Computed values

Compound & Space group & Case & Method & Remark & Result \\
\hline
extra Si atom adsorbed on the terminating Si layer of CsCl-type RuSi(111) & - & bulk-terminated, minimum-surface-energy termination & PBEsol & the same calculation in r2SCAN missed its lab check on pure metals' adatoms; this ideal face wouldn't be stable in equilibrium & migration barrier 1.01 eV \\
CoSi2 & Fm-3m & Cu migration by the interstitial mechanism & r²SCAN & not checked against measurements; a lower, disordered structure isn't counted & migration barrier (in all three dimensions) 3.01 eV; solution energy at the highest saddle (against bulk Cu) 3.61 eV; energy of the true interstitial above the lowest form, where it takes a host atom's site 0.32 eV; migration barrier as a true interstitial, never resting on a host atom's site 4.16 eV \\
W & Im-3m, #229 & Vac$_\text{W}$-mediated Sn$_\text{W}$ diffusion, path: the lowest for long-range travel & RPBE & - & migration barrier 2.16 eV \\
AlTi$_2$N & P6$_3$/mmc, #194 & W diffusion via vacancies, substituting for Al, as a complex with a vacant Al site & RPBE on r2SCAN geometries & not checked against measurements; activation energies built on it missed their lab check & migration barrier (within the (001) plane) 1.02 eV; top of the highest hop in which the guest moves (above the lowest guest-vacancy pair) 1.02 eV \\
Ru adatom on Ru$_2$Al$_3$(001) (Os$_2$Al$_3$-type, Al-terminated) & - & bulk-terminated, minimum-surface-energy termination & PBEsol & the same calculation in r2SCAN missed its lab check on pure metals' adatoms; uses lower magnetic states in which it wasn't relaxed & migration barrier 1.49 eV; activation energy of diffusion, formation plus migration (stoichiometric crystal at 300 °C) 3.82 eV \\
Si adatom on a CuAl$_2$-type Zr$_2$Si(211) surface terminated by both Si and Zr atoms & - & bulk-terminated, minimum-surface-energy termination & PBEsol & the same calculation in r2SCAN missed its lab check on pure metals' adatoms; this ideal face wouldn't be stable in equilibrium; the path runs obliquely to this direction & migration barrier (along [-111]) 1.73 eV; migration barrier (across [-111]) 1.73 eV \\
VN & P-6m2, #187 & diffusion of interstitial Co & PBEsol on r2SCAN geometries & not checked against measurements & migration barrier (in all three dimensions) 2.70 eV; solution energy at the highest saddle (against bulk Co) 9.91 eV \\
NiAl & Pm-3m & Li migration by the vacancy mechanism, on Al's site, paired with a vacancy of Al & RPBE on r2SCAN geometries & not checked against measurements; an upper bound; activation energies built on it missed their lab check & migration barrier (in all three dimensions) 1.82 eV; top of the highest hop in which the guest moves (above the lowest guest-vacancy pair) 1.40 eV \\
hcp Ru & P63/mmc & Sn migration by the vacancy mechanism, path: the lowest for long-range travel, on Ru's site, paired with a vacancy of Ru & PBEsol & - & migration barrier 2.68 eV \\
diffusion of the Si vacancy along the coincidence interface of B20 CoSi(001) with Ti(0001) & - & matched at 6:15 surface cells, rotated by 0°, Ti strained by 3.4% and -0.5% & r²SCAN & this method missed its lab check; an idealized interface; metastable, as the host can rebuild around the defect; the host has moments that may be an artifact; not relaxed in its magnetic state; may depend on the cell's width; the interface was relaxed in a higher electronic state & migration barrier (along [100]) 1.24 eV; migration barrier in the easiest direction minus the bulk's 0.17 eV; migration barrier in the easiest direction minus the bulk's, plus the segregation energy -0.39 eV \\
diffusion of the Ti vacancy along the coincidence interface of C54 TiSi2(001) with Si-terminated 3C-SiC(111) & - & SiC strained 1.6% and 1% to fit a 3:7 ratio of surface cells at 10.7° rotation, in the setting with a shortest and c longest & RPBE & the same calculation in r2SCAN missed its lab check; an idealized interface; may depend on the cell's width & migration barrier (along [110]) 3.17 eV; migration barrier (in the plane, perpendicular to [110]) 3.17 eV; migration barrier in the easiest direction minus the bulk's -0.40 eV; migration barrier in the easiest direction minus the bulk's, plus the segregation energy -2.32 eV \\
Si2N2O & Cmc21 & P migration by the interstitial mechanism, path: the lowest for long-range travel along one line, charge -1 & r²SCAN & not checked against measurements & migration barrier 1.49 eV; migration volume (positive if pressure raises the barrier) -5.5 Å³; slope of the migration barrier with tensile biaxial strain in the (001) plane 115 meV/%; slope of the migration barrier with tensile strain under uniaxial stress along [100] 31 meV/% \\
ZrC & Fm-3m & Cu migration by the vacancy mechanism, on Zr's site, paired with a vacancy of Zr & r²SCAN & not checked against measurements; a lower path may be missing; activation energies built on it missed their lab check & migration barrier (in all three dimensions) 4.04 eV; top of the highest hop in which the guest moves (above the lowest guest-vacancy pair) 1.84 eV \\
diffusion of the interstitial H in bulk C11b WSi2 & - & - & r²SCAN & not checked against measurements & migration barrier 0.31 eV \\
ZrN & Fm-3m, #225 & Cu diffusion via vacancies, substituting for Zr, as a complex with a vacant Zr site & HSE06 on r2SCAN geometries & not checked against measurements; a hybrid on so coarse a k-mesh is unreliable in a metal; activation energies built on it missed their lab check & migration barrier (in all three dimensions) 3.11 eV; top of the highest hop in which the guest moves (above the lowest guest-vacancy pair) 3.11 eV \\
C & Fd-3m & Mn migration by the interstitial mechanism, path: the lowest for long-range travel, charge 0 & r²SCAN & a change of spin could lower the barrier & migration barrier 1.69 eV \\
TaC & Fm-3m, #225 & Cu diffusion via vacancies, substituting for C, as a complex with a vacant C site & optB86b-vdW on r2SCAN geometries & not checked against measurements; activation energies built on it missed their lab check & migration barrier (in all three dimensions) 2.85 eV; top of the highest hop in which the guest moves (above the lowest guest-vacancy pair) 2.79 eV \\
Pt & Fm-3m & N migration by the interstitial mechanism, path: the lowest for long-range travel & PBEsol & - & migration barrier 1.78 eV \\
V_Al on the Ca-terminated C15 Al$_2$Ca(311) surface & - & bulk-terminated, minimum-surface-energy termination & r²SCAN & this method missed its lab check on pure metals' adatoms; this ideal face wouldn't be stable in equilibrium & migration barrier (along [0-11]) 1.10 eV; activation energy of diffusion, formation plus migration (along [0-11], stoichiometric crystal at 300 °C) 1.36 eV \\
diamond-cubic Ge & Fd-3m, #227 & diffusion of interstitial In, path: the lowest for long-range travel, charge +1 & r²SCAN & - & migration barrier 1.21 eV \\
NiSi & Pnma, #62 & Ni_Si-V_Si pair & r²SCAN & this method missed its lab check on diffusion in compounds; its lowest form is Ni vacancy plus 2 × Ni on Si's site; a lower path may exist; uses lower magnetic states in which it wasn't relaxed & migration barrier (along a) 1.45 eV; activation energy of diffusion, formation plus migration (along a, stoichiometric crystal at 300 °C) 4.75 eV; migration barrier counted from the lowest metastable state on its path (along a) 1.32 eV; saddle-point energy relative to the unreconstructed defect (along a) 1.38 eV; migration barrier (along c) 1.56 eV; activation energy of diffusion, formation plus migration (along c, stoichiometric crystal at 300 °C) 4.86 eV \\
PdSi & Pnma, #62 & interstitial Si & r²SCAN & this method missed its lab check on diffusion in compounds; its lowest form is Si on Pd's site plus Pd interstitial & migration barrier (along b) 0.83 eV; activation energy of diffusion, formation plus migration (along b, stoichiometric crystal at 300 °C) 3.31 eV; migration barrier counted from the lowest metastable state on its path (along b) 0.16 eV; migration barrier (along c) 0.83 eV; activation energy of diffusion, formation plus migration (along c, stoichiometric crystal at 300 °C) 3.31 eV; migration barrier counted from the lowest metastable state on its path (along c) 0.16 eV \\
MgO & Fm-3m & N migration by the interstitial mechanism, path: the lowest for long-range travel, charge -1 & PBEsol & not checked against measurements & migration barrier 1.22 eV \\
wurtzite GaN & P63mc & Pt migration by the interstitial mechanism, path: the lowest for long-range travel within one plane, charge 0 & r²SCAN & not checked against measurements & migration barrier 1.17 eV; migration volume (positive if pressure raises the barrier) 1.0 Å³; slope of the migration barrier with tensile biaxial strain in the (001) plane -55 meV/%; slope of the migration barrier with tensile strain under uniaxial stress along [100] (minimum over orientations) -61 meV/%; slope of the migration barrier with tensile strain under uniaxial stress along [100] (maximum over orientations) 67 meV/% \\
AlTiN$_2$ & I4$_1$/amd, #141 & diffusion of interstitial Mo, chemically ordered alloy & r²SCAN & not checked against measurements; a lower path may be missing & migration barrier (in all three dimensions) 2.00 eV; solution energy at the highest saddle (against bulk Mo) 11.94 eV \\
ZnGaInO$_4$ & P2/m, #10 & diffusion of interstitial Au, with its cations ordered, path: the lowest for long-range travel along one line, charge +1 & HSE06 & depends on the cell's size; not checked against measurements & migration barrier 0.96 eV \\
HfN & Fm-3m, #225 & Al diffusion via vacancies, substituting for Hf, as a complex with a vacant Hf site & PBEsol on r2SCAN geometries & not checked against measurements; activation energies built on it missed their lab check & migration barrier (in all three dimensions) 4.47 eV; top of the highest hop in which the guest moves (above the lowest guest-vacancy pair) 2.09 eV \\
body-centered cubic Nb & - & Vac$_\text{Nb}$-mediated Re$_\text{Nb}$ diffusion, path: the lowest for long-range travel & PBEsol & - & migration barrier 1.80 eV \\
Re & P6$_3$/mmc, #194 & Si diffusion via vacancies, substituting for Re, as a complex with a vacant Re site & optB86b-vdW on r2SCAN geometries & not checked against measurements & migration barrier (in all three dimensions) 1.52 eV; top of the highest hop in which the guest moves (above the lowest guest-vacancy pair) 0.87 eV; solute-vacancy binding energy (positive if they attract) 0.32 eV \\
hafnon (HfSiO$_4$) & - & diffusion of interstitial Al, path: the lowest for long-range travel along one line, charge +3 & PBEsol & not checked against measurements & migration barrier 0.53 eV; migration volume (positive if pressure raises the barrier) 2.3 Å³; slope of the migration barrier with tensile biaxial strain in the (001) plane -81 meV/%; slope of the migration barrier with tensile strain under uniaxial stress along [100] -38 meV/% \\
monoclinic HfO$_2$ & P2$_1$/c, #14 & diffusion of interstitial Pd, path: the lowest for long-range travel within one plane, charge 0 & r²SCAN & not checked against measurements & migration barrier 2.52 eV; migration volume (positive if pressure raises the barrier) 10.8 Å³; slope of the migration barrier with tensile biaxial strain in the (001) plane -140 meV/%; slope of the migration barrier with tensile strain under uniaxial stress along [100] -34 meV/% \\
TaN & P-6m2 & Si migration by the interstitial mechanism & r²SCAN & not checked against measurements & migration barrier (within the (001) plane) 2.90 eV; upper bound on the migration barrier (in all three dimensions) 4.48 eV; solution energy at the highest saddle (against bulk Si) 11.84 eV; energy of the true interstitial above the lowest form, where it takes a host atom's site 1.50 eV; migration barrier as a true interstitial, never resting on a host atom's site 1.40 eV \\